Q: What does rev-vdW-DF2 give for trigonal Mo2 Nb1 Se2 Te4 [#156]?
A: The average DOS within approximately ±0.2 eV of the Fermi level is 0.536 states/eV per atom.

Task: estimate the r2SCAN meta-GGA result for hexagonal Ge2 Hf1 Nb1 [#187] (under 5 GPa).
Answer: average DOS within approximately ±0.2 eV of the Fermi level 0.487 states/eV per atom and average vF 5.456 10⁵ m/s

Task: estimate the r2SCAN meta-GGA result for orthorhombic Al2 Ni1 Sr1 [#63].
Answer: average DOS within approximately ±0.2 eV of the Fermi level 0.469 states/eV per atom

Task: estimate the rev-vdW-DF2 result for monoclinic Pb1 Pt2 S3 Se3 [#8].
Answer: average DOS within approximately ±0.2 eV of the Fermi level 0.119 states/eV per atom

Task: estimate the r2SCAN meta-GGA result for tetragonal Cu1 Rh8 [#139] (under 16 GPa).
Answer: average DOS within approximately ±0.2 eV of the Fermi level 1.515 states/eV per atom

Q: What does OFR2 give for trigonal Mo1 S6 Sn1 Ti1 [#156]?
A: The average DOS within approximately ±0.2 eV of the Fermi level is 0.233 states/eV per atom.

Task: estimate the r²SCAN+SOC result for monoclinic B1 Ga2 Mn2 Y2 [#12] (+1% biaxial strain parallel to (100)).
Answer: average DOS within approximately ±0.2 eV of the Fermi level 0.597 states/eV per atom

Task: estimate the optB88-vdW result for tetragonal Ga1 Ni5 P1 [#123] (lattice fixed to that of Pd5GaP).
Answer: average DOS within approximately ±0.2 eV of the Fermi level 0.394 states/eV per atom

Task: estimate the HSE12+SOC result for tetragonal Ca2 Cu4 Ga3 Mg1 [#115].
Answer: average DOS within approximately ±0.2 eV of the Fermi level 0.324 states/eV per atom

Q: What does DFT-LDA give for monoclinic Pt7 Ta1 [#12]?
A: The average DOS within approximately ±0.2 eV of the Fermi level is 0.722 states/eV per atom.

Task: estimate the DFT (PBEsol) result for hexagonal Bi1 Br2 I1 [#194] (remark: doubtful).
Answer: average DOS within approximately ±0.2 eV of the Fermi level 0.616 states/eV per atom

Task: estimate the BLYP result for hexagonal Bi1 Cu6 Sb1 Sn2 [#187] (remark: doubtful: the k-mesh, or the interpolation on it, may be too coarse).
Answer: average DOS within approximately ±0.2 eV of the Fermi level 0.316 states/eV per atom